DFT results

aqueous Si–C hydrolysis by H2O in SiC or SiCO modeled as a Si(OH)₂F-CH₂SiH₃ cluster, 3 further explicit waters, in pure water, associative path by r²SCAN-D4/SMD//B3LYP-D4 (remark: this method missed its lab check; the change with temperature is unreliable) => log10 of the pseudo-first-order Eyring rate constant per bond in s⁻¹ at 80 °C in pure water -11.2, log10 of the pseudo-first-order Eyring rate constant per bond in s⁻¹ at 160 °C in pure water -8.4